Simulation summary

Li6Pb4TaNbN8 (space group C2); DFT-PBEsol; mean distance from the Pb site to its 16 nearest neighbours 3.125 Å